First-principles data

When trigonal CaBi2O6(11-20) surface in P-31m (11.1 Å film) is calculated with HISS, the calculated minimum direct energy gap is 3.100 eV. We ran HISS on rhombohedral Ga2Al2BAs5 in R3m and found that its calculated minimum direct energy gap is 1.123 eV. We ran WC on monoclinic Hg2Zn2S3Se(010) surface in Cm (4.0 Å film) and found that its calculated minimum direct energy gap is 2.507 eV. When monoclinic BiAlTe3 in P21/m is calculated with HSE06, the calculated minimum direct energy gap is 0.672 eV. We ran HISS on trigonal HgZn2S3(11-20) surface in P3m1 (7.8 Å film) and found that its calculated minimum direct energy gap is 3.060 eV. When tetragonal Fr4TlBr5(110) surface in I4 (16.0 Å film) is calculated with r²SCAN, the calculated minimum direct energy gap is 4.251 eV. We ran HSE06 on the (100) surface of Ca4GeS5 in I4 (4.4 Å film) and found that its calculated minimum direct energy gap is 2.018 eV. We ran rev-vdW-DF2 on a 2D form of monoclinic Sc2BiSbTe6 in Pm (2 layers) (remark: doubtful: the gap is so narrow that the bands may be crossed or inverted) and found that its calculated minimum direct energy gap is 0.158 eV. When the (11-20) surface of MgCd2ZnS4 in R3m (10.0 Å film) is calculated with HISS, the calculated minimum direct energy gap is 3.527 eV. We ran HSE06 on rhombohedral InAl4P3Sb2(11-20) surface in R3m (8.2 Å film) and found that its calculated minimum direct energy gap is 1.872 eV. We ran HSE12s on the (100) surface of Ca2SnO4 in Pbam (14.3 Å film) and found that its calculated minimum direct energy gap is 3.323 eV. In experiments on bulk Ca2SnO4 (Pbam), the band gap is 5.05 eV. When a (110)-cut slab of RbK4F5 (about 11 Å thick ({321} on the underlying cubic axes)) is calculated with HISS, the calculated minimum direct energy gap is 6.855 eV.